DFT results

## RuHf$_2$Si$_2$ (C2/m, monoclinic)
DFT-r2SCAN results
volume: 16 Å³ per atom

## V$_5$MgO$_{10}$ (P1, triclinic)
r2SCAN+U results
volume: 11 Å³ per atom

## Ni$_4$Fe$_3$V (I4/mmm, tetragonal)
DFT-r2SCAN results
volume: 11 Å³ per atom

## V$_4$Ga$_3$Cs$_3$O$_{16}$ (P-1, triclinic)
DFT-r2SCAN results
volume: 16 Å³ per atom

## ZnNi$_3$Zr$_2$ (P6$_3$/mmc, hexagonal)
DFT-r2SCAN results
volume: 14 Å³ per atom

## Ga$_5$Zn$_2$La$_5$ (C2/m, monoclinic)
DFT-r2SCAN results
volume: 26 Å³ per atom

## Mg$_2$EuLi$_2$Ge$_2$ (R-3m, rhombohedral)
DFT-r2SCAN results
volume: 21 Å³ per atom

## Sr6PdPt (R-3)
DFT-r2SCAN results
volume: 43 Å³ per atom